Computed values

## amorphous InGaZnO4 quenched at 3 K/ps, In atom (with a share of the trapped electrons; neighbours O at 2.10, 2.21, 2.22 and 2.24 Å; nearest metal In at 2.80 Å; 4.08 Å from the defect) at interstitial H (charge -1; as a hydroxyl; nearest metals Ga at 2.4 Å, Ga at 2.5 Å, Zn at 2.5 Å, Ga at 2.6 Å and In at 2.7 Å)
r²SCAN ΔSCF results
remark: not checked against measurements; a learned potential made the glass; metals trap two of the electrons, and in HSE06 such forms are almost never as stable as charge +1; includes a lasting rearrangement of the glass; without the cell's charged background, about 0.2 eV higher per unit of positive charge
core-level In 3d binding-energy shift (relative to its element's mean in the defect-free film): -0.14 eV